[ωB97M-V//PBE0-D3(BJ)] the gas-phase reaction InCl2(NiPr2) → InHCl2 + iPrN=CMe2 (remark: not checked against measurements): heat of reaction at 298 K (ΔH, negative if exothermic) = 73.9 kJ/mol, G(products) − G(reactants) at 298 K and 1 bar = 18 kJ/mol, G(products) − G(reactants) at 500 K and 1 bar = -22 kJ/mol, G(products) − G(reactants) at 700 K and 1 bar = -62 kJ/mol
[ωB97M-V//ωB97X-D3(BJ)] the gas-phase dissociative ionization e⁻ + GaMeCl → GaMe⁺ + Cl + 2 e⁻ (remark: not checked against measurements): thermochemical threshold E_th(0 K) = 10.70 eV
[rev-vdW-DF2//r2SCAN+rVV10] Mo(110) with 5.4×10¹⁴ Cl/cm² on its terrace, etch step *MoO2 + *Cl → MoO2Cl(g) (the Mo is an adatom, and takes Cl from the terrace), 1.12 nm² cell (remark: not checked against measurements; a lower path may exist): activation barrier from the start of the path = 0.15 eV
[transition-state theory on rev-vdW-DF2//r2SCAN+rVV10] a-SiO2 with a surface OH coverage of 4.1 per nm², reaction [C8H17O3P]H* + RuO4 → [C8H17O3P]ORuO2(OH)* at a full inhibitor layer of octylphosphonic acid (bound by OctPO3H2 + OH* → PC8H18O3* + H2O; 4.1 per nm²), less one molecule per cell,, 1.45 nm² cell, gas at 10 Pa (remark: not checked against measurements; an unconfirmed saddle; one patch of a glass that a learned potential made; the reference layer relaxed to a lower form; the slab has a lower form; with estimated vibrations): activation energy for reaction out of the adsorbed state from the Arrhenius equation at 250 °C = 1.13 eV, common logarithm of the forward reaction rate coefficient (per second, from the adsorbed state) at 250 °C = 1.2, log10(k_rev/s⁻¹) at 250 °C = -1.4, log10 γ (γ = reaction probability per collision) at 250 °C = -10.8